InAlTe3 (space group Cc, #9) (for T = 600 K) was studied in r²SCAN+rVV10, where its frequency below which heat is carried in 100 nm grains (50%) equals 29 cm-1 and its frequency below which heat is carried in 100 nm grains (90%) equals 62 cm-1.
Mg2ZnBN3 (space group P6_3/mmc, #194) (for T = 300 K) was studied in r²SCAN, where its frequency below which heat is carried in 100 nm grains (50%) equals 172 cm-1 and its frequency below which heat is carried in 100 nm grains (90%) equals 289 cm-1.
MnInCrO4 (space group Imma, #74) (for T = 300 K) was studied in r²SCAN+U, where its frequency below which heat is carried in 100 nm grains (50%) equals 88 cm-1 and its frequency below which heat is carried in 100 nm grains (90%) equals 247 cm-1.
PtSnSe4 (space group C2/m, #12) (for T = 300 K) was studied in r²SCAN+rVV10, where its frequency below which heat is carried in 100 nm grains (50%) equals 68 cm-1 and its frequency below which heat is carried in 100 nm grains (90%) equals 119 cm-1.
GaAsO4 (space group I4_1md, #109) (for T = 600 K) was studied in r²SCAN, where its frequency below which heat is carried in 100 nm grains (50%) equals 127 cm-1 and its frequency below which heat is carried in 100 nm grains (90%) equals 335 cm-1.
Within r²SCAN, MgPdTeO6 (space group P-31c, #163) (for T = 600 K) is found to have a frequency below which heat is carried in 100 nm grains (50%) of 114 cm-1 and a frequency below which heat is carried in 100 nm grains (90%) of 198 cm-1.
Within r²SCAN, HfTiO4 (space group P1, #1) (for T = 300 K) is found to have a frequency below which heat is carried in 100 nm grains (50%) of 65 cm-1 and a frequency below which heat is carried in 100 nm grains (90%) of 281 cm-1.
Within r²SCAN+rVV10, 4H-GaSe (for T = 300 K) is found to have a frequency below which heat is carried in 100 nm grains (50%) of 65 cm-1 and a frequency below which heat is carried in 100 nm grains (90%) of 109 cm-1.
Within r²SCAN+rVV10, Tb6OsI10 (space group P-1) (at 600 K) is found to have a frequency below which heat is carried in 100 nm grains (50%) of 21 cm-1 and a frequency below which heat is carried in 100 nm grains (90%) of 61 cm-1.
Within r²SCAN, CaZrGeO5 (space group P-1, #2) (for T = 600 K) is found to have a frequency below which heat is carried in 100 nm grains (50%) of 114 cm-1 and a frequency below which heat is carried in 100 nm grains (90%) of 575 cm-1.
Within r²SCAN, Ca2LaRuO6 (space group P-1, #2) (for T = 300 K) is found to have a frequency below which heat is carried in 100 nm grains (50%) of 64 cm-1 and a frequency below which heat is carried in 100 nm grains (90%) of 239 cm-1.
β-HfNBr (for T = 300 K) was studied in r²SCAN+rVV10, where its frequency below which heat is carried in 100 nm grains (50%) equals 96 cm-1 and its frequency below which heat is carried in 100 nm grains (90%) equals 172 cm-1.
Sr2CoN2 (space group I4/mmm, #139) (for T = 300 K) was studied in r²SCAN, where its frequency below which heat is carried in 100 nm grains (50%) equals 97 cm-1 and its frequency below which heat is carried in 100 nm grains (90%) equals 176 cm-1.
Within r²SCAN, Sr2InGaO5 (space group Cmc2_1, #36) (for T = 300 K) is found to have a frequency below which heat is carried in 100 nm grains (50%) of 93 cm-1 and a frequency below which heat is carried in 100 nm grains (90%) of 210 cm-1.
Within r²SCAN, Ho-211 (BaHo2CuO5) (for T = 300 K) is found to have a frequency below which heat is carried in 100 nm grains (50%) of 60 cm-1 and a frequency below which heat is carried in 100 nm grains (90%) of 184 cm-1.
Within r²SCAN, SrZrSi3O9 (space group P-6c2, #188) (for T = 300 K) is found to have a frequency below which heat is carried in 100 nm grains (50%) of 85 cm-1 and a frequency below which heat is carried in 100 nm grains (90%) of 353 cm-1.